DFT results

## Sn4Ge3 (P1, No. 1), neutral missing Ge atom (VGe) (site 6 of 6), 28-atom cell, Sn-rich
PET-OMat-S (machine-learned potential) results
formation energy: 1.43 eV

## Pt7PdGe2Si6 (Pm), neutral Pt interstitial, 32-atom cell, from the pure elements
r²SCAN+SOC results
remark: doubtful: it includes the strain energy of another functional's geometry
formation energy: 1.26 eV

## In5Sn2Bi4 (P2/m, No. 10), neutral missing In atom (VIn) (site 3 of 3), 33-atom cell, from the pure elements
MACE-MPA-0 (machine-learned potential) results
formation energy: 0.16 eV

## Sc3ZrGa12 (P4/mmm, No. 123), neutral missing Ga atom (VGa) (site 3 of 5), 32-atom cell, from the pure elements
DFT-HSE06 results
remark: doubtful: it includes the strain energy of another functional's geometry
formation energy: 0.69 eV

## LaMnFeSi2 (I-4m2, No. 119), neutral Si antisite on the Mn site (SiMn), 25-atom cell, from the pure elements
DFT-r2SCAN results
remark: doubtful: the cell may not be fully relaxed
formation energy: 0.49 eV

## Ca4Sn3GeN8 (R-3m, No. 166), neutral missing Ca atom (VCa) (site 1 of 2), 32-atom cell, from the pure elements
DFT-PBEsol results
remark: doubtful
formation energy: 5.34 eV

## BaGa2Si2 (Cmcm, No. 63), neutral missing Si atom (VSi), 30-atom cell, from the pure elements
DFT-PBEsol results
formation energy: 1.38 eV

## LaPd2O4 (I41/a, No. 88), neutral La antisite on the Pd site (LaPd), 28-atom cell, from the pure elements
DFT-r2SCAN results
formation energy: -6.09 eV

## Ti3GaCN (P-3m1, No. 164), neutral missing Ti atom (VTi) (next to 3 N), 48-atom cell, from the pure elements
DFT-HSE06 results
remark: doubtful: it includes the strain energy of another functional's geometry
formation energy: 2.98 eV

## Zr6C3O2 (C2/m), neutral Zr vacancy (site 2 of 2), 33-atom cell, from the pure elements
DFT-r2SCAN results
formation energy: 3.91 eV

## Au2InAl3 (P-4m2), neutral Au-on-In antisite, 24-atom cell, from the pure elements
r²SCAN+D3(BJ) results
remark: doubtful: it includes the strain energy of another functional's geometry
formation energy: 0.49 eV

## Ca4Pt3 (R-3m, No. 166), neutral missing Pt atom (VPt) (site 2 of 2), 28-atom cell, Pt-rich
N12 results
remark: doubtful: it includes the strain energy of another functional's geometry
formation energy: 1.79 eV

## PdTa2Te6 (C2/m, No. 12), neutral missing Te atom (VTe) (site 1 of 3), 27-atom cell, from the pure elements
optB88-vdW results
remark: doubtful: it includes the strain energy of another functional's geometry
formation energy: 2.34 eV

## La3Rh2 (R-3, No. 148), neutral missing Rh atom (VRh), 30-atom cell, Rh-rich
r²SCAN+SOC results
remark: doubtful: it includes the strain energy of another functional's geometry
formation energy: 1.69 eV

## La2Rh3ZnGe4 (P-4m2, No. 115), neutral missing Ge atom (VGe) (site 3 of 3), 30-atom cell, from the pure elements
optB88-vdW results
remark: doubtful: it includes the strain energy of another functional's geometry
formation energy: 1.16 eV

## Mg3Sc4Cu (P4/mmm, No. 123), neutral Mg antisite on the Sc site (MgSc) (13-fold site), 32-atom cell, from the pure elements
DFT-r2SCAN results
formation energy: 0.24 eV

## CeNi2P2 (I4/mmm, No. 139), neutral missing Ce atom (VCe), 25-atom cell, from the pure elements
DFT-r2SCAN results
formation energy: 3.89 eV

## SrRuGe3 (P63/mmc), neutral Ge vacancy, 30-atom cell, from the pure elements
r²SCAN+SOC results
remark: doubtful: it includes the strain energy of another functional's geometry
formation energy: 1.52 eV

## Ti3Ni4Ge2Si2 (C2/m, No. 12), neutral H interstitial (H_i), 33-atom cell, from the pure elements
optB88-vdW results
remark: doubtful: it includes the strain energy of another functional's geometry
formation energy: 0.79 eV

## In2Ga3Al3Sb8 (P1, No. 1), neutral O interstitial (O_i), 32-atom cell, from the pure elements
DFT-HSE06 results
remark: doubtful: it includes the strain energy of another functional's geometry
formation energy: -2.09 eV

## La3InO3 (C2/m, No. 12), neutral O self-interstitial (O_i), 28-atom cell, from the pure elements
DFT (LDA) results
remark: doubtful: it includes the strain energy of another functional's geometry
formation energy: -4.78 eV

## Sc4AgCu2Al (R-3m, No. 166), neutral missing Sc atom (VSc) (8-fold site), 32-atom cell, from the pure elements
DFT-r2SCAN results
formation energy: 2.23 eV

## NiCu2Al (Cm), neutral Al vacancy, 36-atom cell, from the pure elements
PET-OMat-S (machine-learned potential) results
formation energy: 0.99 eV

## Ca2ScRh7P3 (I-4m2, No. 119), neutral missing Rh atom (VRh) (site 2 of 4), 26-atom cell, from the pure elements
DFT-HSE06 results
remark: doubtful: it includes the strain energy of another functional's geometry
formation energy: 1.44 eV